First-principles data

## bare Cu(111) surface, RuO4 adsorbed on a full inhibitor layer of hexafluoroacetylacetone (enol) (bound by Hhfac → C5HO2F6* + ½ H2; 2.7 per nm²), less one molecule per cell,, 1.48 nm² cell
r2SCAN+rVV10 results
remark: not checked against measurements
adsorption energy for molecular (undissociated) adsorption, negative if favorable: -3.76 eV

## bare W(110) surface, HfCl4 adsorbed on a full inhibitor layer of trichloro(propyl)silane (bound by Si(nPr)Cl3 → SiC3H7* + 3 Cl*; 1.3 per nm²), 1.48 nm² cell
rev-vdW-DF2//r2SCAN+rVV10 results
remark: not checked against measurements
adsorption energy for molecular (undissociated) adsorption, negative if favorable: -0.86 eV

## amorphous SiO₂ surface bearing 4.1 OH groups per nm², bis(ethylbenzene)molybdenum adsorbed on a full inhibitor layer of trimethoxy(propyl)silane (bound by Si(nPr)(OMe)3 + H* → SiC5H13O2* + CH4O; 2.8 per nm²), less one molecule per cell,, 1.45 nm² cell
optB88-vdW//r2SCAN+rVV10 results
remark: not checked against measurements; one patch of a glass that a learned potential made; the slab has a lower form
adsorption energy for molecular (undissociated) adsorption, negative if favorable: -1.21 eV

## 4H-SiC(0001) with 1 ML of OH (one atop each surface Si), butanethiol adsorbed, 0.98 nm² cell
rev-vdW-DF2//r2SCAN+rVV10 results
remark: not checked against measurements; on the hexagonally stacked one of this polytype's two terraces
adsorption energy for molecular (undissociated) adsorption, negative if favorable: -0.45 eV

## bare TiN(100), W(CO)6 adsorbed, 1.16 nm² cell
optB88-vdW//r2SCAN+rVV10 results
remark: not checked against measurements
adsorption energy for molecular (undissociated) adsorption, negative if favorable: -1.37 eV

## bare Ru(0001) surface, H2 adsorbed on a full inhibitor layer of ethanethiol (bound by EtSH → C2H5S* + ½ H2; 6.3 per nm²), 1.57 nm² cell
RPBE//r2SCAN+rVV10 results
remark: r2SCAN+rVV10 missed its lab check on layers' densities and losses
adsorption energy for molecular (undissociated) adsorption, negative if favorable: 0.03 eV

## amorphous WO₃ slab with a surface OH density of 4.1 per nm², modeling the native oxide on tungsten, tetrakis(tert-butoxo)hafnium adsorbed, 1.46 nm² cell
rev-vdW-DF2//r2SCAN+rVV10 results
remark: not checked against measurements; one patch of a glass that a learned potential made
adsorption energy for molecular (undissociated) adsorption, negative if favorable: -1.21 eV

## bare Mo(110), H2 adsorbed on a full inhibitor layer of pyrrole (bound by pyrrole → C4H4N* + ½ H2; 4.6 per nm²), 1.54 nm² cell
RPBE//r2SCAN+rVV10 results
remark: r2SCAN+rVV10 missed its lab check on layers' densities and losses
adsorption energy for molecular (undissociated) adsorption, negative if favorable: 0.04 eV

## 2×1-reconstructed Si(100) with both atoms of each dimer terminated by one H apiece, GeH4 adsorbed, 1.18 nm² cell
rev-vdW-DF2//r2SCAN+rVV10 results
remark: not checked against measurements
adsorption energy for molecular (undissociated) adsorption, negative if favorable: -0.20 eV

## amorphous Al₂O₃ surface bearing 7.2 OH groups per nm², Mo(CO)6 adsorbed on a full inhibitor layer of iodoethane (bound by EtI + H* → C2H5* + HI; 4.5 per nm²), less one molecule per cell,, 1.11 nm² cell
r2SCAN+rVV10 results
remark: not checked against measurements; one patch of a glass that a learned potential made; the slab has a lower form
adsorption energy for molecular (undissociated) adsorption, negative if favorable: -0.59 eV

## amorphous HfO2 with 6.7 OH per nm², bis(ethylcyclopentadienyl)ruthenium adsorbed on a full inhibitor layer of aniline (bound by aniline + OH* → C6H6N* + H2O; 4.2 per nm²), 1.19 nm² cell
r2SCAN+rVV10 results
remark: not checked against measurements; one patch of a glass that a learned potential made
adsorption energy for molecular (undissociated) adsorption, negative if favorable: -0.78 eV

## amorphous Si₃N₄ with surface densities of 4.3 NH₂ and 4.3 NH per nm², ethanethiol adsorbed, 1.16 nm² cell
r2SCAN+rVV10 results
remark: not checked against measurements; one patch of a glass that a learned potential made; the slab has a lower form
adsorption energy for molecular (undissociated) adsorption, negative if favorable: -0.67 eV

## bare Pt(111) surface, HfI4 adsorbed, 1.07 nm² cell
rev-vdW-DF2//r2SCAN+rVV10 results
remark: this method missed its lab check on desorption; its electronic state is in doubt
adsorption energy for molecular (undissociated) adsorption, negative if favorable: -3.73 eV

## bare Co(0001) surface, MoO2Cl2 adsorbed on a full inhibitor layer of acetylacetone (enol) (bound by Hacac → C5H7O2* + ½ H2; 2.7 per nm²), 1.47 nm² cell
r2SCAN+rVV10 results
remark: not checked against measurements; the adsorbed precursor is ionized, so this holds only at about one per cell
adsorption energy for molecular (undissociated) adsorption, negative if favorable: -0.73 eV

## clean Ge(100)-p(2×2) with buckled dimers, AsH3 adsorbed, 1.28 nm² cell
rev-vdW-DF2//r2SCAN+rVV10 results
remark: this method missed its lab check on desorption
adsorption energy for molecular (undissociated) adsorption, negative if favorable: -0.62 eV

## wurtzite CoO(0001) with 5.7 bridging OH per nm² (a model of cobalt's native oxide), HfCl4 adsorbed on a full inhibitor layer of aniline (bound by aniline + OH* → C6H6N* + H2O; 3.6 per nm²), less one molecule per cell,, 1.40 nm² cell
r2SCAN+rVV10 results
remark: not checked against measurements; includes a rearrangement of the surface
adsorption energy for molecular (undissociated) adsorption, negative if favorable: -2.74 eV